CdZnS2 [Cm], (11-3) surface, ending in CdZnS2 over CdZnS2, from the bulk band edges | r²SCAN | ionization potential (IP): 6.32 eV
SrVO2(SeO3)F [Pbca, orthorhombic], lithium at the strontium position, growth conditions most conducive to defect formation | r2SCAN with HSE06 band edges (remark: further charges may be stable) | defect formation energy with EF halfway between the VBM and CBM: 1.18 eV
GaS [P-6m2], P on S's site, site 2i at 2/3 1/3 0.15, in the growth that favours it most | r2SCAN+rVV10 with HSE06 band edges | defect formation energy with EF halfway between the VBM and CBM: 0.83 eV
Sr2FeNbO6 (111) [Fm-3m, cubic], top layer a half-occupied layer of Fe, then SrO3 | r2SCAN+U | offset of occupied surface levels above the VB edge: 0.41 eV | surface LUMO depth below the bulk conduction band minimum: 0.84 eV | mean tensile surface stress (τ11 + τ22)/2: -1.0 N/m